Computed values

Cs4MnF6 (R-3c), neutral missing manganese atom, Mn-rich conditions by r²SCAN+U => formation energy E_f 4.0 eV
cobaltite (cobalt sulfarsenide) by hybrid DFT (HSE06) => theoretical band-gap energy 1.8 eV [measured: band gap = 0.75 eV (cobaltite, 298 K)]
BiAl7Si16O42(O2)3 (P1) by r²SCAN+rVV10 => bulk elastic modulus 60 GPa
Sr3GeS4 (R3m) by r²SCAN+rVV10 => crystal density 3.64 g/cm³, energy relative to the most stable decomposition products 32 meV per atom, cohesive energy Ec 4.71 eV/atom
Sb3AsSe6 (R3), (01-18) surface by DFT (r2SCAN) => surface energy σ 0.2 J/m²
HfZr2O(210) slab (Pnna) by the study of adsorption in HSE06+D4 (starting from r²SCAN's structures) => E_ads(H) from HSE06+D4 -1.44 eV
AuGeTe (Pmn2_1) by r²SCAN+D4 => exfoliation energy 19.3 meV/Å^2, exfoliation energy excluding the vdW contribution 6.6 meV/Å^2
La2ZnSnO6 (P21/c), (11-3) surface by DFT (r2SCAN) => surface energy σ 1.2 J/m²
Ho2GaSi (P21/m) by DFT (PBEsol) => formation energy -0.8 eV/atom
FeB-type MnB (Pnma) by DFT (r2SCAN) => ρλ product 24.5 10⁻¹⁶ Ω m², resistivity × electron MFP, best axis 23.7 10⁻¹⁶ Ω m², (ρλ)_max (worst axis) 26.3 10⁻¹⁶ Ω m², transport spin polarisation Pt (negative for minority spin) -26 %
D03 trimanganese silicide(110) slab by RPBE (remark: on (110), next to Mn and Si) => DFT-RPBE energy of side-by-side N2 dissociation products -1.07 eV
Sn2Ge3Te5 (R3m) by r²SCAN+rVV10 => formation energy -0.1 eV/atom